Computed values

r2SCAN+U+rVV10 predicts that Co1 Cu2 O5 Sb1 (space group No. 2) has a formation energy of -1.13 eV/atom.

r²SCAN predicts that SrCO3 (space group C2/c) has a formation energy of -2.15 eV/atom. As measured, SrCO3 (Pnma) has a formation enthalpy of -1218.4 kJ/mol (298 K).

r2SCAN+U+rVV10 gives Cr2 O4 Si1 (space group No. 70) a formation energy of -2.37 eV/atom.

r²SCAN predicts that Al1 Mo1 Re1 Si3 (space group No. 136) has a formation energy of -0.45 eV/atom.

r²SCAN gives N2 Th1 Ti6 (space group No. 113) a formation energy of -0.94 eV/atom.

r²SCAN gives spinel Hf3N4 a formation energy of -1.86 eV/atom.

r²SCAN gives C2 Mn1 Ti3 (space group No. 194) a formation energy of -0.69 eV/atom.

r2SCAN+U gives Cr1 Cu1 Li1 Mg1 O4 (space group No. 10) a formation energy of -2.09 eV/atom.

r²SCAN gives Li1 S4 Sc1 Zn2 (space group No. 166) a formation energy of -1.45 eV/atom.

r2SCAN+rVV10 predicts that In1 Pt1 S4 (space group No. 143) has a formation energy of -0.50 eV/atom.

OFR2 gives Ga1 Mn2 Ni3 (space group No. 12) a formation energy of -0.25 eV/atom.

r2SCAN+rVV10 predicts that As3 Cr3 Sc1 (space group No. 160) has a formation energy of -0.55 eV/atom.

r²SCAN gives Au1 O6 Ru2 Y1 (space group No. 8) a formation energy of -1.57 eV/atom.

r²SCAN gives Os2Si3 (space group P-4c2) a formation energy of -0.41 eV/atom. Measurements on Os2Si3 (Pbcn) find a formation enthalpy of -49.5 kcal/mol (298 K).

SCAN predicts that Nb1 O6 Ru1 Sr2 (space group No. 98) has a formation energy of -2.70 eV/atom.

vdW-DF-cx gives Br2 C2 Cd1 (space group No. 164) a formation energy of -0.48 eV/atom.

r2SCAN+rVV10 predicts that In2BiSb (space group P2/m) has a formation energy of -0.07 eV/atom.

r2SCAN+U predicts that Bi2V2O7 (space group Cc) has a formation energy of -1.97 eV/atom.

r²SCAN predicts that SrGaO (space group P21/m) has a formation energy of -1.90 eV/atom.

HSEsol gives BeP2N4 (space group Fd-3m) a formation energy of -0.72 eV/atom.

r²SCAN gives Li6 O4 (space group No. 151) a formation energy of -1.71 eV/atom.

r²SCAN predicts that Bi2 Ca2 Cl1 O12 P3 (space group No. 8) has a formation energy of -2.46 eV/atom.

r²SCAN predicts that Al6Ge (space group Fm-3m) has a formation energy of 0.21 eV/atom.

r²SCAN predicts that HfCuAg2 (space group P4/nmm) has a formation energy of -0.06 eV/atom.

r²SCAN gives Co7 Fe6 Ni10 O40 Si7 (space group No. 6) a formation energy of -1.82 eV/atom.

r²SCAN predicts that BaC3P3O9NH10 (space group P-1) has a formation energy of -1.30 eV/atom.

r2SCAN+rVV10 gives Sr2AuSb (space group Fm-3m) a formation energy of -1.05 eV/atom.

r²SCAN predicts that Mg5 S4 Se1 (space group No. 139) has a formation energy of -1.62 eV/atom.

HSE predicts that O3 Ru1 Tl1 (space group No. 148) has a formation energy of -0.90 eV/atom.

r²SCAN predicts that Mg1 O5 Sb1 Sc1 (space group No. 36) has a formation energy of -2.65 eV/atom.

r²SCAN gives Mo1 Nb1 Zn4 (space group No. 186) a formation energy of -0.17 eV/atom.

r²SCAN predicts that O3 Zr5 (space group No. 12) has a formation energy of -2.12 eV/atom.